| formula | system | method | electron affinity [eV] |
|---|---|---|---|
| WTe2 | sheet | DFT (r2SCAN) | 3.75 |